We ran MS1 on PbHg3Te4 (No. 38) and found that its DOS within ~0.2 eV of EF is 0.234 states/eV per atom.

When PdSn4 (Ccce) is calculated with MS-PBEl, the DOS within ~0.2 eV of EF is 0.322 states/eV per atom.

When TiGe (No. 65) is calculated with GGA-PBEsol, the DOS within ~0.2 eV of EF is 0.595 states/eV per atom and the ⟨vF⟩ is 3.466 10⁵ m/s.

When LaNiAl (No. 12) (shear strain of +2.25% between the [010] and [100] directions) is calculated with SOGGA, the DOS within ~0.2 eV of EF is 0.519 states/eV per atom.

When Y2Pt6Al (No. 12) (-0.75% equibiaxial strain in (001)) is calculated with DFT-LDA, the DOS within ~0.2 eV of EF is 0.443 states/eV per atom.

We ran r²SCAN on Ba2NiP2 (No. 139) and found that its DOS within ~0.2 eV of EF is 0.245 states/eV per atom, its spin polarisation near the Fermi level is -67.18 % and its largest local spin magnetic moment μ_spin is 1.008 μB.

When Sr2Pd3ZnGa4 (P-4m2) (on the lattice of Sr2Au3ZnGa4) is calculated with HSE, the DOS within ~0.2 eV of EF is 0.473 states/eV per atom.

When Ir6Pt (C2/m) is calculated with r2SCAN+rVV10, the DOS within ~0.2 eV of EF is 0.900 states/eV per atom.